Crystal & Space group & Functional & Electronic permittivity & Ionic permittivity & Refractive index & Birefringence & Reflectance below the gap & Electronic polarisability [Å³ per formula unit] \\
\hline
triclinic NaFe$_{2}$HP$_{2}$O$_{8}$ & P$\bar{1}$ & r2SCAN+U and HSE06 & 2.49 & 4.14 & 1.58 & 0.051 & 0.050 & 14.6 \\